DFT results

alpha-Sr2P2O7 by r2SCAN+rVV10 => formation energy per atom -3.1 eV atom⁻¹
YNiGa4 (Cmcm) by DFT (r2SCAN) => formation energy per atom -0.6 eV atom⁻¹